Computed values

PBEsol ΔSCF on r2SCAN+rVV10 geometries predicts that a surface Hf atom (bonded to 5 O and F, and to F of the adsorbate; 3.4 Å below the adsorbate-free surface's top heavy atom) beside intact adsorbed CHF3 on amorphous HfO2 with 6.7 F per nm² (coverage 0.84 per nm²) (remark: its lab check passed, but had no case like this; one small patch, and a learned potential made the glass; the surface is metastable, as it has a lower form; its calibration, in a metal, may not carry over; less sure for a transition metal in a compound) has a binding energy Eb of the hafnium 4f7/2 level with respect to the vacuum level of the surface without adsorbates (calibrated to one measured line) of 22.27 eV.